First-principles data

Au on Si's site in 3C-SiC (F-43m) (3C polytype, charge -1, spin 1, about C3v symmetry, nucleus: C with 4 Si at 1.87 to 1.89 Å, 4.82 Å from the atom with the most spin, mean of 3 alike) was studied in DD-PBE0 on HSE06 geometries (remark: the ground state is unsure), where its isotropic HFCC for ¹³C equals 2.85 MHz, its dipolar ¹³C hyperfine coupling constant T (A∥ = a_iso + 2T) equals 1.08 MHz and its local spin population from Voronoi analysis equals 0.018 electrons. Within DFT-HSE06, a substitutional S atom complexed with a substitutional S atom in cubic diamond (C) (charge -1, spin 1/2, about Cs symmetry, nucleus: C with 4 C at 1.54 to 1.56 Å, 3.97 Å from the atom with the most spin) is found to have an isotropic HFCC for ¹³C of 21.4 MHz, a dipolar ¹³C hyperfine coupling constant T (A∥ = a_iso + 2T) of 1.84 MHz, a local spin population from Voronoi analysis of 0.015 electrons, a l = 0 projected spin population in the atom's PAW sphere of 0.003 electrons and a site-projected net spin of p character (PAW sphere) of 0.009 electrons.